Simulation summary

## (2×1)-reconstructed Si(100) with each dimer capped by one OH and one H (OH groups all on the same side of the row), reaction Si-H* + Ru(dmbd)(CO)3 → Si-Ru(CO)3(dmbd·H)* (Ru(dmbd)(CO)3 = tricarbonyl(2,3-dimethylbutadiene)ruthenium), cell footprint 1.18 nm²
ωB97M-V//r2SCAN+rVV10 results
remark: not checked against measurements
energy of the adsorbed products relative to the separated reactants: -0.52 eV

## β-Si3N4(0001) with Si-H and NH surface densities of 6.0 and 6.0 nm⁻², reaction Si-H* + MoCl5 → Si-MoCl4* + HCl, cell footprint 1.50 nm²
r2SCAN+rVV10 results
remark: not checked against measurements
reaction energy to the fully separated products, referenced to the separated reactants: 0.32 eV

## clean CoSi2(111) whose top three atomic planes are Si, Co and Si, in that order, reaction [C6H5N]H* + MoO2Cl2 → [C6H5N]MoOCl2(OH)* at a full inhibitor layer of aniline (bound by aniline → C6H6N* + H*; 3.6 per nm²), cell footprint 1.10 nm²
rev-vdW-DF2//r2SCAN+rVV10 results
remark: not checked against measurements
energy of the adsorbed products relative to the separated reactants: -0.25 eV

## non-crystalline HfO2 with 6.7 surface OH groups per square nanometer, reaction Hf(NMe2)4 → HfC8H24N4(H)* (in which the surface's O-H bond parts, with what it took from the surface in brackets; Hf(NMe2)4 = tetrakis(dimethylamido)hafnium) at a full inhibitor layer of butanoic acid (bound by nPrCOOH + OH* → C4H7O2* + H2O; 5.0 per nm²), less one molecule per cell,, cell footprint 1.19 nm²
r2SCAN+rVV10 results
remark: not checked against measurements; a product has no bond to the surface, and might desorb; one patch of a glass that a learned potential made
energy of the adsorbed products relative to the separated reactants: -0.06 eV

## bare copper(111), reaction HfCl4 → HfCl3* + Cl* at a full inhibitor layer of butanoic acid (bound by nPrCOOH → C4H7O2* + ½ H2; 6.1 per nm²), less one molecule per cell,, cell footprint 1.48 nm²
r2SCAN+rVV10 results
remark: not checked against measurements; the inhibitors move aside, over an unknown barrier
energy of the adsorbed products relative to the separated reactants: -1.93 eV

## bare iridium(111), reaction [C4H9S]* + MoO2Cl2 → Cl* + [C4H9S]MoO2Cl at a full inhibitor layer of butanethiol (bound by BuSH → C4H9S* + ½ H2; 5.7 per nm²), cell footprint 1.59 nm²
rev-vdW-DF2//r2SCAN+rVV10 results
remark: not checked against measurements
reaction energy to the fully separated products, referenced to the separated reactants: 2.32 eV

## bare ruthenium(0001), reaction Ru(acac)2(CO)2 → Ru(acac)2(CO)* + CO* (Ru(acac)2(CO)2 = bis(acetylacetonato)dicarbonylruthenium) at a full inhibitor layer of bis(dimethylamino)dimethylsilane (bound by SiMe2(NMe2)2 → SiC6H17N2* + ½ H2; 1.9 per nm²), cell footprint 1.57 nm²
optB88-vdW//r2SCAN+rVV10 results
remark: not checked against measurements; the inhibitors move aside, over an unknown barrier
energy of the adsorbed products relative to the separated reactants: -0.32 eV

## dimerized (100) face of Si0.5Ge0.5 (2×1 reconstruction, every dimer atom singly H-terminated), reaction Ge-H* + MoCl5 → Ge-MoCl4* + HCl, cell footprint 1.22 nm²
HSE06-D3(BJ)//r2SCAN+rVV10 results
remark: not checked against measurements; one random arrangement of the alloy
energy of the adsorbed products relative to the separated reactants: -1.14 eV
reaction energy to the fully separated products, referenced to the separated reactants: -0.99 eV
energy cost of desorbing the volatile by-product: 0.15 eV

## bare W(110), reaction Y(MeCp)3 → C18H20Y* + H* (by C-H scission; Y(MeCp)3 = tris(methylcyclopentadienyl)yttrium), 1.13 nm² cell
rev-vdW-DF2//r2SCAN+rVV10 results
remark: not checked against measurements
reaction energy with the products still adsorbed and the surface annealed, referenced to the separated reactants: -4.56 eV

## bare TiN(100) slab, reaction Y(MeCp)3 → C18H20Y* + H* (by C-H scission, with the H going to the surface's N; Y(MeCp)3 = tris(methylcyclopentadienyl)yttrium), cell footprint 1.16 nm²
optB88-vdW//r2SCAN+rVV10 results
remark: not checked against measurements
energy of the adsorbed products relative to the separated reactants: -0.26 eV

## amorphous MoO3 with an OH density of 4.1 nm⁻², as a model of native Mo oxide, reaction [C4H9O3P]H* + Hf(NMe2)4 → [C4H9O3P]Hf(NMe2)3* + HNMe2 (Hf(NMe2)4 = tetrakis(dimethylamido)hafnium) at a full inhibitor layer of butylphosphonic acid (bound by BuPO3H2 + OH* → PC4H10O3* + H2O; 3.4 per nm²), cell footprint 1.46 nm²
optB88-vdW//r2SCAN+rVV10 results
remark: not checked against measurements; a chelated product may be lower; may be too low, as electrons probably enter the slab's coarsely sampled conduction band; one patch of a glass that a learned potential made
energy of the adsorbed products relative to the separated reactants: -3.04 eV

## bare cobalt(0001), reaction HfCpCl3 → HfCl3* + C5H5* (HfCpCl3 = trichloro(cyclopentadienyl)hafnium), cell footprint 0.84 nm²
r2SCAN+rVV10 results
remark: not checked against measurements
energy of the adsorbed products relative to the separated reactants: -2.32 eV

## hydroxylated (-111) surface of monoclinic ZrO2, with 4.5 bridging OH groups per nm², reaction O-H* + Mo(cht)(CO)3 → O-Mo(CO)3(cht·H)* (Mo(cht)(CO)3 = tricarbonyl(cycloheptatriene)molybdenum), cell footprint 1.33 nm²
rev-vdW-DF2//r2SCAN+rVV10 results
remark: not checked against measurements
energy of the adsorbed products relative to the separated reactants: -0.49 eV

## AlN(0001), with NH2 on three in four of the top Al atoms and NH3 on the rest, carrying the product of N-H* + Ru(acac)3 → N-Ru(acac)2* + Hacac, reaction Ru(acac)2* + H2 → RuH(acac)* + Hacac, cell footprint 1.00 nm²
r2SCAN+rVV10 results
remark: not checked against measurements; the polar slab has an unscreened field; the precursor's own reaction is doubtful
reaction energy to the fully separated products, referenced to the separated reactants: 0.50 eV

## bare platinum(111), reaction MoCl5 → MoCl4* + Cl* at a full inhibitor layer of butanethiol (bound by BuSH → C4H9S* + ½ H2; 5.4 per nm²), cell footprint 1.67 nm²
optB88-vdW//r2SCAN+rVV10 results
remark: not checked against measurements; the inhibitors move aside, over an unknown barrier
energy of the adsorbed products relative to the separated reactants: 1.25 eV

## (0001)-oriented wurtzite ZnO with a hydroxyl-terminated surface carrying 5.6 bridged OH groups/nm², reaction O-[C3H9Si]* + MoCl5 → O-MoCl4* + [C3H9Si]Cl at a full inhibitor layer of (dimethylamino)trimethylsilane (bound by SiMe3(NMe2) + H* → SiC3H9* + C2H7N; 2.8 per nm²), cell footprint 1.44 nm²
HSE06-D3(BJ)//r2SCAN+rVV10 results
remark: not checked against measurements; a surface atom is drawn up, over an unknown barrier; may be too low, as electrons probably enter the slab's coarsely sampled conduction band; other bonds change too; the polar slab has an unscreened field
energy of the adsorbed products relative to the separated reactants: -2.49 eV
reaction energy to the fully separated products, referenced to the separated reactants: -2.45 eV

## bare cubic TaN(100), distorted, reaction [C5H4N]* + MoO2Cl2 → Cl* + [C5H4N]MoO2Cl* at a full inhibitor layer of pyridine (bound by pyridine → C5H4N* + ½ H2; 5.2 per nm²), cell footprint 1.54 nm²
r2SCAN+rVV10 results
remark: not checked against measurements; the ideal slab's distortion is peculiar to this cell; the reference layer relaxed to a lower form
energy of the adsorbed products relative to the separated reactants: 1.38 eV

## Si-H-terminated α-cristobalite SiO2(101) (4.9 groups/nm²), reaction Si-H* + Mo(PhEt)2 → Si-Mo(PhEt)(PhEt·H)* (Mo(PhEt)2 = bis(ethylbenzene)molybdenum), cell footprint 1.63 nm²
optB88-vdW//r2SCAN+rVV10 results
remark: not checked against measurements; the path runs on past a lower product
energy of the adsorbed products relative to the separated reactants: 0.57 eV

## Cu2O(100) with 5.6 bridging OH per nm² (a model of copper's native oxide), carrying the product of O-H* + Ru(EtCp)(NC4H4) → O-Ru(EtCp)* + pyrrole, reaction Ru(EtCp)* + H2 → RuH(EtCp)* + H* (with that H on an atom that held the fragment), cell footprint 1.43 nm²
optB88-vdW//r2SCAN+rVV10 results
remark: not checked against measurements; the precursor's own reaction is doubtful
energy of the adsorbed products relative to the separated reactants: 0.60 eV

## 4H-SiC(0001), with one OH on each top Si atom, reaction O-H* + Hf(NEtMe)4 → O-Hf(NEtMe)3* + HNEtMe (Hf(NEtMe)4 = tetrakis(ethylmethylamido)hafnium), 1.80 nm² cell
rev-vdW-DF2//r2SCAN+rVV10 results
remark: not checked against measurements; on the hexagonally stacked one of this polytype's two terraces; the gaseous product is hardly bound there
energy of the adsorbed products relative to the separated reactants: -1.18 eV

## amorphous TiO2 with 4.1 OH per nm², carrying the product of O-H* + MoCp2H2 → O-MoH(C5H5)2* + H2, reaction MoH(C5H5)2* + H2 → MoH2(C5H5)* + CpH, 1.46 nm² cell
HSE06-D3(BJ)//r2SCAN+rVV10 results
remark: not checked against measurements; one patch of a glass that a learned potential made; the reference surface relaxed to a lower form; the surface rearranged as it relaxed
energy of the adsorbed products relative to the separated reactants: 0.24 eV
reaction energy to the fully separated products, referenced to the separated reactants: 1.02 eV
energy cost of desorbing the volatile by-product: 0.78 eV

## bare Mo(110), reaction C3H9Si* + H2 → C3H10Si + H* at a full inhibitor layer of (diethylamino)trimethylsilane (bound by SiMe3(NEt2) → C4H10N* + SiC3H9*; 1.3 per nm²), 1.54 nm² cell
RPBE//r2SCAN+rVV10 results
remark: r2SCAN+rVV10 missed its lab check on layers' densities and losses
reaction energy to the fully separated products, referenced to the separated reactants: -0.71 eV

## wurtzite CoO(0001) with 5.7 bridging OH per nm² (a model of native cobalt oxide), reaction [C4H9O3P]H* + Ru(EtCp)2 → [C4H9O3P]Ru(EtCp)* + EtCpH (Ru(EtCp)2 = bis(ethylcyclopentadienyl)ruthenium) at a full inhibitor layer of butylphosphonic acid (bound by BuPO3H2 → PC4H10O3* + H*; 2.8 per nm²), cell footprint 1.40 nm²
optB88-vdW//r2SCAN+rVV10 results
remark: not checked against measurements; this method nearly closes the oxide's gap
energy of the adsorbed products relative to the separated reactants: -0.40 eV

## bare TiC(100), reaction [C4H9S]* + Ru(tmm)(CO)3 → [C4H9S]Ru(tmm)(CO)2* + CO (Ru(tmm)(CO)3 = tricarbonyl(trimethylenemethane)ruthenium) at a full inhibitor layer of butanethiol (bound by BuSH → C4H9S* + H*; 2.5 per nm²), 1.21 nm² cell
r2SCAN+rVV10 results
remark: not checked against measurements
energy of the adsorbed products relative to the separated reactants: -0.51 eV
reaction energy to the fully separated products, referenced to the separated reactants: 0.26 eV